Simulation summary

At the ωB97X-D3(BJ) level, gaseous CrCp(CO)(NO) (name: carbonyl(cyclopentadienyl)(nitrosyl)chromium) shows a zero-point energy of 2.735 eV.
According to r²SCAN, W_Ga-H complex near the a-Al₂O₃/a-InGa₃Zn₂O₈ interface (6.4 Å into the amorphous InGa3Zn2O8 from interface 1) (remark: one site in one model; the glass itself may hold the carrier; includes a wider rearrangement of the stack; an unsure charge correction; not checked against measurements) has a transition level above valence band of amorphous InGa3Zn2O8 (+4/+3) of 1.71 eV.
At the HSE06 on r2SCAN+rVV10 geometries level, polar Pca2₁ HfO₂ containing Y on 12.5% of cation sites together with compensating O-site vacancies on 3.12% of O sites ((111) film at 0% biaxial strain, one quasi-random Hf28Y4O62 cell, uniform polarization reversal through the tetragonal structure) (remark: the tetragonal structure is distorted) shows a calculated band gap (at the transition state) of 5.75 eV.
At the RPBE level, Al substituting for Si at the coincidence interface of tetragonal WSi2(110) with N-terminated TiN(111) (one solute atom per 0.71 nm², matched at 4:9 surface cells, rotated by 0.2°, TiN strained by 1.2% and 0.4%) (remark: the same calculation in r2SCAN missed its lab check; an idealized interface, with no sites tried inside the TiN; the fracture surfaces are metastable) shows a Rice-Wang change in the work of separation per solute atom (negative if embrittling) (solute on the TiN fracture surface) of 0.20 eV.